{"compound": "HgZn2S2Te", "space_group": "P3m1", "method": "mBJ", "calculated band gap [eV]": 0.91}